First-principles data

crystal & symmetry & system & experiment & theory & remark & calculated band-gap energy [eV] \\
\hline
monoclinic tricalcium dinitride & C2/m & - & Ca3N2 (α, anti-bixbyite, Ia-3): band gap 1.55 eV & HSEsol & - & 2.47 \\
monoclinic BaSrMgP$_2$ & Cm & - & - & r2SCAN+D4 & - & 1.40 \\
BiLi$_2$Rb & Fm$\bar{3}$m & - & - & HSE06 & - & 1.08 \\
trigonal TaNb$_2$Ti$_2$N$_5$ & P3m1 & cell parameters taken from TaNb$_2$V$_2$N$_5$ & - & optB88-vdW & - & 0.00 \\
tetragonal CsKAl$_2$Pb$_2$ & P4mm & - & - & SCAN+rVV10 & - & 0.00 \\
rhombohedral Ti$_2$IrAl$_3$ & R$\bar{3}$m & - & - & TM & - & 0.00 \\
rhombohedral NaBiSe$_2$ & R$\bar{3}$m & - & - & HSE06 & - & 1.68 \\
Cd2Cu5O7 & R3m & - & - & HSE06 & - & 0.00 \\
Al2GeS & I-42d & - & - & HISS & - & 2.03 \\
trigonal InMnGaF$_6$ & P312 & +3% biaxial strain parallel to (0001) & - & HSE06 & doubtful: two programs disagree under PBEsol & 4.48 \\
monoclinic Ba$_2$SiGeO$_6$ & P2$_1$ & - & - & PBE0 & - & 6.51 \\
trigonal Sn$_3$Ge$_4$C & P3m1 & ε_[0001] = +1%, uniaxial & - & HSE03 & - & 0.00 \\
Mg3ZnO4 & Imm2 & at 8 GPa & - & HSE06 & - & 4.45 \\
tetragonal CsCdAs & P4/nmm & - & - & TASK & - & 0.94 \\
rhombohedral SrPd$_2$In & R$\bar{3}$m & - & - & BEEF-vdW & - & 0.00 \\
monoclinic MgZn$_2$Ge$_3$As$_6$ & C2 & - & - & HSE12s & doubtful & 0.24 \\